Fe3Pd5 in P4/mmm, #123 by r2SCAN → magnetic moment 1.39 μB per atom